{"compound": "BiNbO₁₂Pb₄Sc₂", "space_group": "Pmm2", "method": "SevenNet-0 (machine-learned potential)", "remark": "doubtful: the cell and its end members may not have kept one structure", "mixing enthalpy with respect to Amm2 ScPb₂NbO₆ and Amm2 ScPb₂BiO₆ [meV per atom]": 9.264}